Computed values

formula, symmetry, case, method, remark, result
Σ17 STGB with boundary plane (223) and tilt axis [1-10] in cubic-diamond C, -, -, r2SCAN, a lower structure may exist, "radius of the largest interstitial hole, to the nearest nucleus 2.01 Å"
monoclinic (P21/c) Hf0.5Zr0.5O2 where Al and Sc occupy 3.12% and 3.12% of the cation sites and compensating vacancies occupy 1.56% of the O sites, -, "fully relaxed, single Hf15Zr15AlScO63 SQS", LDA, not checked against measurements, shortest edge of the pseudocubic cell 5.069 Å; middle edge of the pseudocubic cell 5.142 Å; longest edge of the pseudocubic cell 5.216 Å
Sr3Ti2O7 (Ruddlesden-Popper), -, "pseudomorphic (001) layer, in-plane strain ε_xx = ε_yy = 0%, I4/mmm, indexed on the ideal RP cell with b ≥ a", r2SCAN+rVV10, this method missed its lab check; r2SCAN+rVV10 missed a lab check of how strain shifts anatase's soft mode, soft-mode frequency along a 102 cm-1; soft-mode frequency along b 102 cm-1; soft-mode frequency along c 199 cm-1; soft-mode share of the ionic permittivity along a 0.14; soft-mode share of the ionic permittivity along b 0.14; soft-mode share of the ionic permittivity along c 0.31
"silanol-terminated SiO2(101) in the α-cristobalite structure, α_OH = 4.9 OH/nm² (single silanols only)", -, "reaction Ta-O-H* + HfCl4 → Ta-O-HfCl3* + HCl (next cycle's ligand exchange; following O-H* + TaCl5 → O-TaCl4* + HCl and then O-TaCl4* + H2O → O-TaCl3(OH)* + HCl and then O-TaCl3(OH)* + H2O → O-TaCl2(OH)2* + HCl and then O-TaCl2(OH)2* + H2O → O-TaCl(OH)3* + HCl and then O-TaCl(OH)3* + H2O → O-Ta(OH)4* + HCl; the grafted Ta is bonded to one O and one OH of the surface), surface cell area 1.63 nm²", transition-state theory on r2SCAN+rVV10, this method missed its lab check on barriers; a higher saddle may lie on the way; the products lie above the transition state, "log10 of the rate constant of crossing the barrier in s⁻¹ (from the adsorbed state, 100 °C) -0.3; log10 of the rate constant of crossing the barrier in s⁻¹ (from the adsorbed state, 200 °C) 2.5; log10 of the rate constant of crossing the barrier in s⁻¹ (from the adsorbed state, 300 °C) 4.3; log10 of the rate constant of crossing the barrier in s⁻¹ (from the adsorbed state, 400 °C) 5.5"
β-ZrF4(-111) slab, -, "reaction ZrBr2* + F* + HBr(g) → ZrBr3* + HF(g) at a top Zr atom (originally bonded to 6 F), surface unit cell of 1.80 nm²", HSE06-D3(BJ)//r2SCAN+rVV10, not checked against measurements; a state may be metastable, reaction energy of the ligand's uptake 0.30 eV
polar orthorhombic Pca2₁ HfO2 with La on an Hf site paired with a vacant O site at the 180° domain wall on (010), -, "Pbca-type DW (tetragonal-mode reversal, no polar-layer shift), charge state +1, complex at (0, 0, 0) and (-0.25, -0.25, 0.25) of the nonpolar parent, 3-coordinate O site, 53 Å² of DW per complex, DW migration with O crossing the cation plane", LDA on r2SCAN+rVV10 geometries, "not checked against measurements; uncorrected for its images' field, which can attract the wall", barrier for the wall to step through the defect (easier direction) 0.601 eV; barrier for the wall to step through the defect (harder direction) 0.623 eV; highest overall climb for the wall to pass the defect (easier direction) 1.046 eV; highest overall climb for the wall to pass the defect (harder direction) 1.046 eV
diamond cubic Si, Fd-3m, "Al on Si's site next to Ga on Si's site, charge -1, spin 1/2, about C3v symmetry, nucleus: Si with 3 Si at 2.34 to 2.35 Å and 1 Al at 2.41 Å, 4.04 Å from the atom with the most spin, mean of 3 alike", r2SCAN on HSE06 geometries, -, net spin on the atom (in its Voronoi cell) 0.025 electrons
wurtzite-structure ZnO, -, "(0001) film, biaxial in-plane strain of +2%", r2SCAN+rVV10, not checked against measurements, static permittivity perpendicular to c (at fixed strain) 9.11; static permittivity along c (at fixed strain) 10.07
Ti(N(CH3)2)2Cl adsorbed on N/Ti-terminated TiN(100), -, -, rev-vdW-DF2, -, Ti-C bond length within the adsorbate 2.55 Å; Ti-Cl bond length within the adsorbate 2.35 Å
"Pt(MeCp)Me3 adsorbed on hydroxylated bixbyite Y2O3(111), with 3.1 bridging OH per nm²", -, "adsorbed without dissociation, 0.52/nm²", r2SCAN+rVV10, -, net Bader charge on the adsorbate -0.04 e; vacuum level shift on adsorption 0.02 eV
monoclinic hafnia, -, "complex of F on the O site and Mg on the Hf site (F_O–Mg_Hf), -1 charge state, on the oxygen site with 3 hafnium neighbors between 2.04 and 2.14 Å", r2SCAN, "such values missed their lab check, which had only other elements; the frozen core may make Hf's shifts 10 to 20% too large", initial-state Hf 4f binding-energy shift from the perfect crystal (one atom 2.8 Å from the defect's centre) -0.03 eV; initial-state Hf 4f binding-energy shift from the perfect crystal (one atom 3.1 Å from the defect's centre) 0.12 eV; initial-state Hf 4f binding-energy shift from the perfect crystal (one atom 3.2 Å from the defect's centre) -0.38 eV; initial-state Hf 4f binding-energy shift from the perfect crystal (one atom 3.4 Å from the defect's centre) -0.39 eV
the gas-phase reaction YCl3(NCMe) → YCl3 + MeCN, -, NCMe: acetonitrile, ωB97M-V//PBE0-D3(BJ), not checked against measurements, bond dissociation enthalpy at 298 K 127.2 kJ/mol; Gibbs energy of reaction at 298 K and 1 bar 91 kJ/mol; Gibbs energy of reaction at 500 K and 1 bar 63 kJ/mol; Gibbs energy of reaction at 700 K and 1 bar 36 kJ/mol
Si substituting for Al at the coincidence interface of NiAl(110) with Si-terminated 3C-SiC(111), -, "one solute atom per 1.16 nm², matched at 10:14 surface cells, rotated by 10.9°, SiC strained by 1.4% and -0.6%", r2SCAN, "not checked against measurements; an idealized interface, with no sites tried inside the SiC", free-surface segregation energy from a substitutional site in bulk NiAl (negative if bound) (solute on the NiAl fracture surface) -0.30 eV
bare Ru(0001), -, "tetrakis(dimethylamido)zirconium adsorbed, 1.01 nm² cell", RPBE//r2SCAN+rVV10, not checked against measurements; crowded by its periodic images, molecular adsorption energy (negative if bound) 0.26 eV
Co(CO)2⁺ + Br + 2e⁻ channel in electron ionization of gaseous CoBr(CO)2, -, -, r2SCAN-D4//ωB97X-D3(BJ), not checked against measurements, thermochemical threshold energy at 0 K 10.71 eV
Ta in place of one Si atom 2.7 Å below the Si-terminated hexagonal MoSi2(10-11) surface, -, -, r2SCAN+rVV10 on rescaled rev-vdW-DF2 geometries, the same calculation in rev-vdW-DF2 missed its lab check on pure metals, "substitution energy (Ta taken from solid Ta, Si returned to solid Si) 1.29 eV; segregation energy (from the like site 4.5 Å deep, negative if this site is favored) -0.47 eV"